Cd2Mg2S3Te (R3m) / HSE06 / calculated smallest direct gap 1.392 eV
cadmium cyanamide (CdCN2) (R-3m), (11-20) surface, slab thickness = 12.3 Å / HSE06 / calculated smallest direct gap 3.355 eV
YFrO2 (P63/mmc) / HISS / calculated smallest direct gap 4.977 eV
Ag2PbBr4 (C2/m), (010) surface, 11.2 Å film / HISS / calculated smallest direct gap 3.217 eV
CsPbBr3 (Cmcm), (100) surface, 8.9 Å film / HISS+SOC / calculated smallest direct gap 3.099 eV
BaMgS2 (Pmmn) / HISS / calculated smallest direct gap 3.611 eV
Sn2TiS6 (R-3) / r²SCAN+D3(BJ) / calculated smallest direct gap 0.724 eV
Pb6S5Te (C2/m), (100) surface, 10.4 Å film / sX-LDA / calculated smallest direct gap 1.060 eV
Bi2SbGaTe6 (Pm) / HSE06 (remark: doubtful) / calculated smallest direct gap 0.806 eV
Cu2AgPSe4 (I-42m), (1 0 0) surface, slab thickness = 11.4 Å / N12-SX / calculated smallest direct gap 1.946 eV
AlSc6N7 (C2/m) / HSEsol / calculated smallest direct gap 1.661 eV
CdCaBaPAs (Cmc21), (1 1 0) surface, slab thickness = 12.7 Å / HSE12s / calculated smallest direct gap 1.337 eV